H-capped silicon (100)-(2×1) surface, one H on each atom of the dimers, reaction Si-H* + MoO2Cl2 → Si-MoO2Cl* + HCl (with one of its O inserted into a bond of the surface), 1.18 nm² cell; r2SCAN+rVV10 (remark: a structure isn't fully relaxed; other bonds change too); Mo–Si bond length of the newly formed bond in the product: 2.46 Å